## (101) face of α-cristobalite SiO2 bearing 2.4 –OSi(CH3)3 and 2.4 –OH groups per square nanometer, band of the C-H stretch of CH3 bonded to Si (one mode per cell) at the reacting site after the step O-H* + HfCl4 → O-HfCl3* + HCl, in-plane cell area of 1.6 nm²
r²SCAN+rVV10 results
remark: such values missed their lab check in r2SCAN+rVV10; one of several forms of this termination; the product may have lower forms
harmonic vibrational wavenumber ν̃: 3087 1/cm
ν_anh (Morse estimate): 2962 1/cm
harmonic band position after H → D exchange: 2271 1/cm